| compound | space group | system | method | remark | isotropic hyperfine coupling to arsenic-75 [MHz] | ⁷⁵As dipolar hyperfine coupling A_dip (A∥ = A_iso + 2A_dip) [MHz] |
|---|---|---|---|---|---|---|
| zinc-blende GaAs | F-43m | vacancy of Ga, charge -1, spin 1, about C3v symmetry, nucleus: As with 3 Ga at 2.44 to 2.46 Å, with the most spin, mean of 3 alike | HSE06 | probably depends on the cell's size; the isotropic part lacks core polarization; in a test radical the isotropic part was over 25% off the all-electron value | 204 | 60.3 |
| alpha-quartz silica | - | H-As pair (H_i–As_Si), charge -1, spin 1/2, about C1 symmetry, nucleus: As with 3 O at 1.87 to 1.98 Å, part of the defect and with the most spin | DD-PBE0 on HSE06 geometries | this charge is never the stable one; the isotropic part lacks core polarization | 191 | 297 |